DFT results

low-density a-InGaZnO4 model with ρ = 4.75 g·cm⁻³, O atom (bonded to 1 In, 2 Ga and 1 Zn; 2.92 Å from the defect) at an O vacancy holding one H (charge +1; as H on metal; the missing O was bonded to 2 In and 1 Zn; nearest metals In at 2.1 Å, Zn at 2.5 Å, In at 2.6 Å, Zn at 2.9 Å and Zn at 3.7 Å)
functional: HSE06 on r2SCAN geometries
remark: such values missed their lab check; a learned potential made the glass
electric quadrupole coupling constant C_Q of the O-17 nucleus: 4.55 MHz